crystal & space group & system & method & remark & result \\
\hline
SiCl$_4$–TiSi$_2$(131) adsorption system (Strukturbericht C54 substrate, Si/Ti termination, Miller indices in the a < b < c setting) & - & - & detailed balance with unit sticking on optB88-vdW//rev-vdW-DF2 & the same calculation in rev-vdW-DF2 missed its lab check on binding energies & desorption rate constant at 200 °C, log10(k/s⁻¹) 6.9; desorption rate constant at 300 °C, log10(k/s⁻¹) 8.4; desorption rate constant at 400 °C, log10(k/s⁻¹) 9.4 \\
the aqueous cleavage of the Si-F bond of Si(SiH3)3-F (a cluster model of silicon after a halogen's etch) by OH⁻ & - & 6 further explicit waters, etchant at 1 mol/L, associative path & ωB97M-V/SMD//B3LYP-D4 & this method missed its lab check; the change with temperature is unreliable; rough, as its top isn't a saddle & Δ‡G at 80 °C (greatest increase from the reactants or any preceding local minimum) 30.2 kJ mol⁻¹; log₁₀(k$_{TST}$/s⁻¹) per bond (80 °C, [etchant] = 1 M) 8.4 \\
alpha-Al2O3 & R-3c & Bi on Al's site, neutral, 1e20 defects/cm³ & PBEsol (partly with r²SCAN force constants) + T-matrix and Boltzmann transport & the same calculation in r2SCAN missed its lab check & average defect scattering rate of 2 THz phonons from the force-constant difference alone 0.77 ns⁻¹; average defect scattering rate of 3 THz phonons from the force-constant difference alone 4.2 ns⁻¹; average defect scattering rate of 4 THz phonons from the force-constant difference alone 16 ns⁻¹; average defect scattering rate of 6 THz phonons from the force-constant difference alone 170 ns⁻¹; average defect scattering rate of 8 THz phonons from the force-constant difference alone 160 ns⁻¹; average defect scattering rate of 12 THz phonons from the force-constant difference alone 190 ns⁻¹ \\
reaction Ir(acac)(CO)2(g) + 9/2 CH3OH(g) → Ir(s) + 4 CH3CHO(g) + 7/2 HCHO(g) + H2O(g) & - & acac: acetylacetonate & RPBE//rev-vdW-DF2 & this method missed its lab check, putting depositions too far uphill & reaction energy (electronic) 2.94 eV; reaction Gibbs energy at 200 °C with all gaseous species at partial pressures of 1 bar 0.09 eV; reaction Gibbs energy at 300 °C with all gaseous species at partial pressures of 1 bar -0.38 eV; reaction Gibbs energy at 400 °C with all gaseous species at partial pressures of 1 bar -0.86 eV \\
an extra La atom in amorphous Ru50Ta50 & - & relaxed from the largest voids, mean over sites & PBEsol on r²SCAN geometries & the same calculation in r2SCAN missed its lab check; a learned potential made the glass; other atoms move most in some hops; single hops understate the barrier to diffusion & activation energy of the lowest-barrier elementary jump 1.87 eV \\
amorphous In-Ga-Zn oxide (In:Ga:Zn = 1:1:4) & - & O atom (neighbours Zn at 1.99 Å (which has 3 O), Zn at 2.00 Å (4 O), Zn at 2.03 Å (4 O), In at 2.10 Å (5 O); 3.02 Å from the defect) at interstitial H (charge -1; as H on metal; nearest metals Zn at 1.7 Å, Zn at 1.7 Å, In at 2.8 Å, Ga at 3.0 Å and Zn at 3.4 Å) & LAK ΔSCF on r²SCAN geometries & not checked against measurements; a learned potential made the glass; usually not the lowest form at this charge; without the cell's charged background, about 0.2 eV higher per unit of positive charge & core-electron binding energy shift ΔCEBE of O 1s from the O mean in the defect-free film -0.05 eV \\
exchange reaction RhCl(CO)$_2$(g) + Si$_2$H$_6$(g) → RhH(CO)$_2$(g) + SiH$_3$SiH$_2$Cl(g) & - & - & transition-state theory with Eckart tunneling on ωB97M-V//ωB97X-D3(BJ) & not checked against measurements; one step's saddle wasn't found in DFT; overstated, as the saddle lies below the reactants; the pair may be trapped as a complex & base-10 logarithm of the high-pressure-limit probability of reaction per collision at 100 °C 0.0; base-10 logarithm of the high-pressure-limit probability of reaction per collision at 200 °C -0.2; base-10 logarithm of the high-pressure-limit probability of reaction per collision at 300 °C -0.8; base-10 logarithm of the high-pressure-limit probability of reaction per collision at 400 °C -1.4 \\
dissociative electron ionisation of isolated Si(SiCl$_3$)Cl (products: SiCl, SiCl$_3$⁺, 2 e⁻) & - & - & PBE0-D3(BJ)//ωB97X-D3(BJ) & not checked against measurements & 0 K thermochemical threshold energy 10.44 eV \\
nitrogen substituting for oxygen in amorphous indium gallium zinc oxide (In:Ga:Zn = 1:1:2) & - & O site with d(O–Ga) = 1.88 Å and d(O–Zn) = 2.02, 2.07, 2.08 Å in the defect-free cell, ε$_F$ at CBM, μ = ½E(N$_2$) and ½E(O$_2$) & DD-PBE0 & a learned potential made the glass; not checked against measurements, and a related check on crystals missed; one site in one model; may include the glass's own relaxation; includes a lasting rearrangement of the glass & E$_f$ (q = -1) 2.68 eV \\
amorphous Si3N4 with 4.3 NH2 and 4.3 NH per nm² & - & reaction N-H* + MoO2Cl2 → N-MoO2Cl* + HCl at a full inhibitor layer of acetylacetone (enol) (bound by Hacac + NH2* → C5H7O2* + NH3; 3.4 per nm²), less one molecule per cell,, 1.16 nm² cell & optB88-vdW//r²SCAN+rVV10 & not checked against measurements; its edge-sharing tetrahedra may be unusually reactive; one patch of a glass that a learned potential made; the slab has a lower form & apparent barrier (transition state vs. separated reactants) 0.12 eV; transition-state energy relative to the adsorbed state 1.18 eV; final-state energy with products adsorbed, relative to reactants at infinite separation -0.05 eV; ΔE$_{rxn}$ (separated reactants → separated products) 0.38 eV \\
HfO$_2$ (amorphous, 6.7 surface OH per nm²) & - & O atom (bonded to C, and to Hf of the surface) of intact adsorbed acetic acid, surface concentration Γ = 0.84 nm⁻² & PBEsol ΔSCF on r²SCAN+rVV10 geometries & its lab check passed, but had no case like this; one small patch, and a learned potential made the glass & E$_B$(O 1s) (adsorbate-free surface E$_{vac}$ = 0, calibrated to one experimental line) 537.29 eV; XPS chemical shift of O 1s from the substrate component 2.78 eV \\
amorphous Ga-Zn oxide (Ga:Zn = 1:2) & - & Zn atom (bonded to 4 O; 3.20 Å from the defect) at an O vacancy holding one H (charge +1; as H on metal; the missing O was bonded to 4 Zn; nearest metals Zn at 1.8 Å, Zn at 2.0 Å, Zn at 2.5 Å, Zn at 3.0 Å and Ga at 3.0 Å) & r2SCAN & such values missed their lab check; a learned potential made the glass & ⁶⁷Zn C_Q 25.1 MHz; quadrupolar asymmetry 0.80 \\